Calculated properties

slab model of the orthorhombic Pca21 ZrO2 (101) surface (free-standing, 8 cation layers), polarization along c, NH substituted for O on both surfaces, 1 per surface per 37 Å² cell by PBEsol on r2SCAN+rVV10 geometries (remark: not checked against measurements; it may have no barrier to the lower form; sensitive to the arrangement of H; only metastable) → vacuum level step across the film (positive-polarization side minus negative-polarization side) -1.49 eV
slab model of the orthorhombic Pca21 Hf0.5Zr0.5O2 (011) surface (free-standing, 8 cation layers), P along c, Hf and Zr in alternate planes, biaxial strain -3%, 1 OH⁻ on the positive polar surface and 1 H⁺ on the negative polar surface per 35 Å² cell by r2SCAN+rVV10 (remark: not checked against measurements; it may have no barrier to the lower form; sensitive to the arrangement of H; only metastable) → vacuum level step across the film (positive-polarization side minus negative-polarization side) 1.08 eV
unsupported w-ZnO(0001) film (P6_3mc, 6 cation layers), adsorption of NH2⁻ at the positive polar face and H⁺ at the opposite face, each at an areal density of 3 per 36 Å², 2×2 cell by LDA on r2SCAN+rVV10 geometries (remark: not checked against measurements; the relaxation didn't fully converge; unsure, as the film's gap is nearly or fully closed in r2SCAN+rVV10; sensitive to the arrangement of H) → vacuum level step across the film (positive-polarization side minus negative-polarization side) 2.18 eV